underdense amorphous InGaZnO4 of density 5.24 g/cm³, Zn atom (bonded to 3 O; to 4 O without the defect; 1.57 Å from the defect) at an O vacancy (charge 0; the missing O was bonded to 1 Ga and 2 Zn; nearest metals Zn at 1.4 Å, Zn at 1.6 Å, Ga at 1.6 Å, Zn at 3.5 Å and Ga at 3.6 Å) by r²SCAN (remark: such values missed their lab check; a learned potential made the glass) → zinc-67 quadrupolar coupling C_Q -10.5 MHz, EFG asymmetry parameter η 0.21
indium zinc oxide (amorphous, 1 In per 3 Zn), Zn atom (bonded to 5 O at 2.01 to 2.15 Å), non-defective cell, melt-quench realization 1 by LAK on r2SCAN geometries (remark: such values missed their lab check; a learned potential made the glass) → zinc-67 quadrupolar coupling C_Q 10.9 MHz
amorphous In-Ga-Zn-O (In:Ga:Zn = 1:1:2), Zn atom (bonded to 5 O; to 4 O without the defect; 2.51 Å from the defect) at interstitial H (charge +1; as a hydroxyl; nearest metals In at 2.5 Å, Zn at 2.5 Å, Zn at 2.5 Å, Ga at 2.9 Å and In at 3.2 Å) by r²SCAN (remark: such values missed their lab check; a learned potential made the glass) → zinc-67 quadrupolar coupling C_Q -19.4 MHz, EFG asymmetry parameter η 0.89
amorphous In-Ga-Zn-O (In:Ga:Zn = 1:3:6), Zn atom (bonded to 4 O and 1 H; to 4 O without the defect; 1.77 Å from the defect) at interstitial H (charge -1; as H on metal; nearest metals Ga at 1.7 Å, Zn at 1.8 Å, Ga at 2.2 Å, Ga at 2.6 Å and In at 3.5 Å) by HSE06 on r2SCAN geometries (remark: such values missed their lab check; a learned potential made the glass; usually not the lowest form at this charge) → zinc-67 quadrupolar coupling C_Q 23.5 MHz
gallium zinc oxide (amorphous, 1 Ga per 5 Zn), Zn atom (bonded to 4 O; 2.12 Å from the defect) at an O vacancy (charge +2; the missing O was bonded to 1 Ga and 3 Zn; nearest metals Zn at 2.1 Å, Zn at 2.2 Å, Zn at 2.3 Å, Ga at 2.4 Å and Zn at 3.5 Å) by LAK on r2SCAN geometries (remark: such values missed their lab check; a learned potential made the glass; includes a lasting rearrangement of the glass) → zinc-67 quadrupolar coupling C_Q 35.7 MHz
amorphous Ga-Zn oxide (Ga:Zn = 2:1), Zn atom (bonded to 4 O; 4.00 Å from the defect) (the lower in coupling of 2 such) at an O vacancy (charge 0; the missing O was bonded to 3 Ga; nearest metals Ga at 1.4 Å, Ga at 1.6 Å, Ga at 2.3 Å, Ga at 3.4 Å and Zn at 3.4 Å) by LAK on r2SCAN geometries (remark: such values missed their lab check; a learned potential made the glass) → zinc-67 quadrupolar coupling C_Q -28.7 MHz
amorphous In-Ga-Zn-O (In:Ga:Zn = 5:1:3), Zn atom (bonded to 4 O; 3.84 Å from the defect) at an O vacancy (charge 0; the missing O was bonded to 4 In; nearest metals In at 1.8 Å, In at 2.2 Å, In at 2.3 Å, In at 2.5 Å and In at 3.7 Å) by LAK on r2SCAN geometries (remark: such values missed their lab check; a learned potential made the glass) → zinc-67 quadrupolar coupling C_Q 23.8 MHz
amorphous In-Ga-Zn oxide (In:Ga:Zn = 1:1:4), Zn atom (bonded to 4 O; 3.59 Å from the defect) at an O vacancy holding one H (charge +1; as H on metal; the missing O was bonded to 2 Ga and 1 Zn; nearest metals Zn at 1.9 Å, Ga at 1.9 Å, Ga at 1.9 Å, Ga at 3.2 Å and Ga at 3.4 Å) by LAK on r2SCAN geometries (remark: such values missed their lab check; a learned potential made the glass) → zinc-67 quadrupolar coupling C_Q -18.4 MHz